Calculated properties

Q: What does PBEsol+SOC give for cubic SrPtGe (P2$_1$3, cubic)?
A: The phonon cutoff energy is 32 meV.

Task: estimate the r2SCAN meta-GGA result for tetragonal NiRhP (P4/nmm, tetragonal).
Answer: phonon cutoff energy 60 meV

Q: What does r2SCAN meta-GGA give for tetragonal La$_2$ZrPd$_9$ (P4/mmm, tetragonal)?
A: The phonon cutoff energy is 25 meV.

Q: What does PBEsol on HSE06 bands give for CB electrons in B4 ZnO?
A: The phonon cutoff energy is 71 meV.